Simulation summary

compound & case & theory & remark & calculated bandgap (counting any defect levels) [eV] \\
\hline
GaN, layered hexagonal, buckling suppressed by constraint, Gd dopant on 50% of cation sites & zero external stress, random alloy modelled by one Ga$_{24}$Gd$_{24}$N$_{48}$ SQS & HSE06 on r2SCAN+rVV10 geometries & this method missed its lab check; 4f levels left out & 2.0 \\
polar orthorhombic ZrO$_2$ (space group Pca2_1) with 6.25% of the cations replaced by Sc and 6.25% by Ta & zero external stress, random alloy modelled by one Zr$_{28}$Sc$_2$Ta$_2$O$_{64}$ SQS & r²SCAN & not checked against measurements & 4.2 \\